HSE06-D3(BJ)//r2SCAN+rVV10 with a CCSD(T) cluster correction predicts that the etch step (*Si)(*SiF)SiF2 + HF(g) → (*Si)SiF3 + *SiHF (HF breaking the Si-Si chain bond; once the site has reacted with 1 F2) on Si(110) with a monolayer of F (one on each outermost Si atom) (lateral cell size: 1.25 nm²) (remark: not checked against measurements) has an adsorption energy before reaction (negative if bound) of -0.23 eV and a reaction energy (from the separated reactants to the product) of -1.13 eV.